formula, symmetry, system, method, remark, result
isolated Co adatom on strained Cu(100) (in-plane εxx = εyy = −1.5%), -, -, r2SCAN+rVV10, this method missed its lab check on metal adatoms, adsorption energy relative to the free atom (negative = bound) -3.410 eV
titanium disilicide, "Cmcm, #63", "freestanding [001]-oriented nanowire, 0.55 nm in diameter,, 6 atoms per repeat, as Ti2Si4, 300 K, current along the wire", PBEsol on rescaled r2SCAN geometries, not checked against measurements, G_ball 2.51 G₀; ballistic electrical conductance divided by cross-section area 0.824 ×10¹⁵ S/m²; per-area ballistic conductance ratio (G/A)/(G/A)_bulk 2.15; conductivity relative to bulk at the same constant relaxation time 1.92; ratio of majority-spin to total ballistic conductance 80 %